## MoReS₂Se₂ (Cm)
PBE+D3(BJ) results
min. Mo–1NN distance: 2.395 Å
longest Mo bond length in the first coordination shell: 2.576 Å

## NbMoAs₄ (Cm), +1.2% uniaxial strain parallel to [010]
DFT (r2SCAN) results
longest Nb bond length in the first coordination shell: 3.417 Å
average Poisson strain: -0.316 %

## CoO (I-4m2)
DFT (PBEsol) results
largest atomic spin magnetic moment: 1.941 Bohr magnetons
observed: CoO (NaCl type): ordered moment = 3.8 μB (for Co, low temperature, type 2 structure, moment 11.5 deg from [001], neutron diffraction)

## Y₃GeF₅ (P-62m)
DFT (PBEsol) results
remark: doubtful: the gap is so narrow that the bands may be crossed or inverted
computed lowest direct bandgap: 0.446 eV

## Au₂CuIn (Pmmm)
DFT (PBEsol) results
remark: without LO-TO splitting
highest optical phonon frequency at Γ: 162 cm-1

## Ga₂AlP₃ (P3m1)
GFN1-xTB (tight binding) results
lowest zone-center optical phonon frequency (negative if imaginary): 66.72 cm-1

## CdMg₂Bi₂ (P-3m1)
DFT (r2SCAN) results
ΔEf: -0.1 eV atom⁻¹

## Zr3Nb3SnSb (R3)
PET-OMat-S (machine-learned potential) results
ΔEf: -0.3 eV atom⁻¹

## rutile SnO₂ (P4₂/mnm), -1% (110) biaxial strain
DFT (PBEsol) results
total energy per atom referenced to zero strain: 4.221 meV/atom
direction-averaged in-plane stress σip (positive for tension): -5.454 GPa

## LaVMo₂ (P2/m)
PET-OMat-S (machine-learned potential) results
lowest zone-center optical phonon frequency (negative if imaginary): 68.22 cm-1

## sillimanite (Al2SiO5) (Pnma), +0.8% biaxial strain in the (100) plane
DFT (r2SCAN) results
longest Al bond length in the first coordination shell: 1.947 Å
strain perpendicular to the (100) plane: -0.802 %

## NiCu₃As₂ (P-4m2)
RPBE results
density of states N(E) averaged over approximately EF ± 0.2 eV: 0.394 states/eV per atom

## CoNi₃Si₈ (Pm-3m)
DFT (PBE) results
unit-cell edge length a: 5.407 Å
volumetric mass density: 4.828 g/cm^3
mean nearest-neighbour (NN) spacing: 2.329 Å
min. Co–1NN distance: 2.323 Å
longest Co bond length in the first coordination shell: 2.323 Å

## ordered RuGe₀.₅Si₀.₅ (P2₁), +0.5% (001) biaxial strain
PET-OMat-S (machine-learned potential) results
lowest zone-center optical phonon frequency (negative if imaginary): 122.0 cm-1

## TiMo5 (P4/mmm), +2% uniaxial strain along [100], other dimensions held
EAM (force field) results
total energy per atom referenced to zero strain: 7.486 meV/atom
longitudinal stress in uniaxial tension (+) or compression (−): 7.380 GPa

## In₃PSb₂ (Imm2)
PET-OMat-S (machine-learned potential) results
lowest zone-center optical phonon frequency (negative if imaginary): 42.48 cm-1